Simulation summary

antiparallel WS2-on-MoS2 heterobilayer with AbA CbC stacking, ABC notation starting at the bottom, uppercase for anion sites, common lattice imposed by strain, perpendicular applied field D/ε0, negative downward, structure not re-relaxed under the field
functional: DFT (LDA)
remark: not checked against measurements
energy relative to AbA BaB stacking at -2 V/nm: 27.52 meV per unit cell
energy relative to AbA BaB stacking at -1 V/nm: 27.55 meV per unit cell
energy relative to AbA BaB stacking at -0.4 V/nm: 27.56 meV per unit cell
energy relative to AbA BaB stacking at 0 V/nm: 27.56 meV per unit cell
energy relative to AbA BaB stacking at 0.4 V/nm: 27.57 meV per unit cell
energy relative to AbA BaB stacking at 1 V/nm: 27.57 meV per unit cell